Computed values

PBEsol gives a (100)-oriented MoRuGe₄ surface (P2₁/m, no. 11) (thickness t = 18.9 Å) a density of electronic states g(E) within roughly 0.2 eV on either side of the Fermi level of 0.420 states/eV per atom.
LDA predicts that a nanosheet of TaOI₂ (C2/m, no. 12) (layer count 1) has an E_vac − E_VBM of 5.20 eV.
HSE12s gives a (101)-oriented ZrNb₄Mn₅ surface (P4/mmm, no. 123) (thickness t = 9.0 Å) a density of electronic states g(E) within roughly 0.2 eV on either side of the Fermi level of 0.544 states/eV per atom, a spin polarisation of the electronic states near the Fermi level of -15.29 % and a highest spin magnetic moment among all atomic sites of 4.350 Bohr magnetons.
r2SCAN gives the neutral Vac_Ni defect in Na₂NiVF₇ (Imma, no. 74) (44 atoms per supercell) (remark: not the ground state) a mean outward displacement of first-shell atoms from the defect site of 0.127 Å and a maximum atomic displacement in the host lattice of 0.753 Å.